Simulation summary

Formula, Symmetry, Theory, Result
MgNiGe2O6, C2/c, r²SCAN+U, calculated energy band gap 3.03 eV
Mg8AuAl2, Immm, r²SCAN, single-crystal elastic constant C11 92.8 GPa; single-crystal elastic constant C12 42.5 GPa; single-crystal elastic constant C13 17.9 GPa; single-crystal elastic constant C22 74.5 GPa; single-crystal elastic constant C23 47.2 GPa; single-crystal elastic constant C33 75.6 GPa
FePt4CuGa2, P4/mmm, r²SCAN, Fe local moment 3.29 μ_B; Pt local moment 0.09 μ_B
Au3Zn2Al2, C2/m, r²SCAN, first-neighbor distance r(Au–Al) 2.51 Å; first-neighbor distance r(Au–Zn) 2.65 Å
NiCuZn, I4mm, r²SCAN, absolute value of the nuclear quadrupole coupling constant of copper 6.46 MHz; frequency of the uppermost Cu NQR line 3.23 MHz; principal component of the electric field gradient at the zinc site -0.95 ×10²¹ V/m²; asymmetry parameter of the electric field gradient at Zn 0.00; absolute value of the nuclear quadrupole coupling constant of zinc 2.81 MHz; frequency of the uppermost Zn NQR line 0.843 MHz
LaY3Mg, C2/m, r²SCAN, "relative change in magnetic moment per unit volumetric strain, (dM/M)/(dV/V) 0.98; B 36.4 GPa"
CsBa2PuO5, Immm, HSE, calculated energy band gap 2.70 eV
C16H24O6, P-1, r²SCAN+rVV10 shifted to the HSE06 gap, lowest photon energy with direct absorption coefficient α_dir ≥ 1 μm⁻¹ 4.57 eV; calculated absorption edge offset above E_g 0.26 eV; lowest photon energy with direct absorption coefficient α_dir ≥ 10 μm⁻¹ 4.58 eV; α_dir(589 nm) 0.00 per μm; ideal PCE at 0.5 μm absorber thickness (direct transitions only) 0.0 %